Calculated properties

When a suspended (10-10)-oriented film, 1.9 nm in thickness, of Pd2Al3 (P-3m1) (16 atomic layers, both faces Al-terminated, 300 K, current along [1-210]) is calculated with PBEsol on rescaled r2SCAN geometries (remark: not checked against measurements), the ballistic electrical conductance per unit transverse length is 11.5 G₀/nm, the area-specific ballistic conductance G_bal/A is 0.470 ×10¹⁵ S/m², the ballistic conductance per unit area normalised by its bulk value is 0.843 and the σ/σ_bulk (same constant τ) is 0.726.